Calculated properties

H3PO4-induced Ta–N bond rupture in the oxidized tantalum nitride surface model TaO(OH)2-NHTaO(OH)2 under aqueous conditions (3 further explicit waters, etchant at 1 mol/L, a path on which the metal first binds the new group) was studied in PBE0-D3(BJ)/SMD//B3LYP-D4 (remark: this method missed its lab check; includes the metal's uptake of water; the metal may hold too few waters; forms with a further bridge, which can be much lower, were left out), where its Gibbs free energy of association of the separated reactants into the reactant complex at 25 °C equals -92.7 kJ mol⁻¹, its ΔG_TS1 relative to the sum of the isolated reactants (Ta–O bond making, T = 25 °C) equals -83.2 kJ mol⁻¹, its free energy of intermediate 1 (bond not yet cleaved, new ligand other than water bound to the metal) at 25 °C with respect to the separated reactants equals -125.5 kJ mol⁻¹, its Gibbs energy of the Ta–O bond-forming transition state (TS2) at 25 °C measured from the reactants at infinite separation equals -106.5 kJ mol⁻¹ and its second-intermediate free energy referenced to the free reactants (bond not yet broken, entering group other than water bonded to the metal, 25 °C) equals -132.3 kJ mol⁻¹.
A cobalt-on-aluminum substitution in AuAl2 intermetallic (Fm-3m) was studied in optB86b-vdW on r2SCAN geometries (remark: not checked against measurements), where its solution energy of Co relative to bulk Co and bulk Al equals 1.72 eV.
Within DFT-r2SCAN, a Ga atom (with a share of the trapped electrons; neighbours O at 1.88, 1.95 and 1.98 Å; nearest metal Ga at 2.52 Å; 1.64 Å from the defect) at an O vacancy holding one H (charge -1; as H on metal; the missing O was bonded to 2 Ga and 1 Zn; nearest metals Ga at 1.5 Å, Ga at 1.6 Å, Zn at 2.0 Å, Ga at 3.5 Å and Zn at 3.5 Å) in amorphous In-Ga-Zn oxide (In:Ga:Zn = 1:3:2) (remark: not checked against measurements; a learned potential made the glass; metals trap two of the electrons, and in HSE06 such forms are almost never as stable as charge +1; without the cell's charged background, about 0.2 eV higher per unit of positive charge; with the core hole its sign may differ) is found to have an initial-state ΔBE(Ga 1s) vs. the Ga mean in the defect-free film of 0.08 eV and an initial-state Ga 1s core-level shift (CLS) from the same atom's binding energy in the pristine structure of -0.33 eV.
Ruddlesden-Popper Sr5Ti4O13 with 1 K for Sr and 1 Ta for Ti in 2 formula units (lowest arrangement found, stress-free, space group C2, the ideal Ruddlesden-Popper cell's axes a ≤ b, single domain at 0 K and fixed strain) was studied in DFT (LDA) (remark: the same calculation in r2SCAN+rVV10 missed its lab check; the cell is polar, so this may be a frozen ferroelectric's response), where its ΔD/(ε_0 ΔE) along b between E = ±1 MV/cm equals 107, its field-induced polarization along b at 1 MV/cm equals 9.42 μC/cm² and its stored energy density ∫E dP from 0 to 1 MV/cm along b equals 4.29 J/cm³.
Within BEEF-vdW + harmonic transition-state theory on rescaled rev-vdW-DF2 geometries and vibrations, diffusion of subsurface N toward the Si/Ti-terminated TiSi(210) surface (axes b < c < a, the most weakly bound atom of an adsorbed layer of 5.1 N atoms/nm² (5 per cell), with the others left on the surface, from its most stable site 2.15 to 4.3 Å deep to that up to 2.15 Å deep) (remark: not checked against measurements) is found to have a common logarithm of the first-order rate constant (s⁻¹) at 200 °C of 1.6, a common logarithm of the first-order rate constant (s⁻¹) at 300 °C of 3.6 and a common logarithm of the first-order rate constant (s⁻¹) at 400 °C of 4.9.
Within LAK on r2SCAN geometries, a Zn atom (bonded to 3 O; to 4 O without the defect; 1.77 Å from the defect) at an O vacancy (charge 0; the missing O was bonded to 2 Ga and 1 Zn; nearest metals Ga at 1.5 Å, Zn at 1.8 Å, In at 2.5 Å, Ga at 3.0 Å and Zn at 3.2 Å) in amorphous In-Ga-Zn-O (In:Ga:Zn = 2:3:1) (remark: such values missed their lab check; a learned potential made the glass; the sign means little, as η is near 1) is found to have a ⁶⁷Zn quadrupole coupling constant (C_Q) of -16.8 MHz.
Within r2SCAN ΔSCF on r2SCAN+rVV10 geometries, an N atom (in FN; bonded to F, and to Si and Ge of the surface) of reacted NF3 (split into FN (on Ge and Si), F (on Si) and F (on Ge)) on clean Si0.5Ge0.5(100)-p(2×2) with buckled dimers (coverage 0.82 per nm²) (remark: not checked against measurements; one random arrangement of the alloy; other products may be lower; less sure, as electrons probably drifted into a level that the hole pulls down) is found to have a N 1s core-level shift with respect to N bound to 3 F atoms in gaseous NF3 of -10.47 eV and a final-state relaxation contribution to the N 1s chemical shift from nitrogen bonded to 3 fluorine atoms in the free NF3 molecule of -4.40 eV.
An ordered monolayer of the carboxylic acid C5H10O2 (R-COOH → RCOO* + H*, R = butyl, H* on a surface anion) on bare MgO(100) was studied in r2SCAN+rVV10 on rev-vdW-DF2 geometries (remark: this kind of calculation missed its lab check), where its surface density that minimises the energy per adsorbed molecule (3.25, 3.79 and 4.55 compared) equals 4.55 molecules/nm².